DFT results

Task: estimate the HSE06 hybrid DFT result for the V_As-O_As associate in gallium monoarsenide (total magnetic moment 0 μB for q = +2 and 1 μB for q = +1, metastable configuration at q = +2) (remark: one charge is never the lowest (negative U); one vibration describes it poorly; such barriers missed their lab check, and real ones can be far lower).
Answer: ΔEb for e⁻ capture (Marcus), initial charge state +2 0.10 eV, hole capture barrier Eb (classical, CCD, initial charge state q = +1) 0.01 eV and Marcus-theory energy barrier to hole capture, initial charge +1 0.00 eV

Task: estimate the HISS result for the O_i-H_i associate in bixbyite diindium trioxide (total magnetic moment 0 μB for q = +1 and 1 μB for q = 0, metastable configuration at q = +1) (remark: a lower electronic state was found; one charge is never the lowest (negative U); one vibration describes it poorly; the host also self-traps holes; from an extrapolated curve; such barriers missed their lab check, and real ones can be far lower).
Answer: Marcus-theory energy barrier to hole capture, initial charge 0 0.20 eV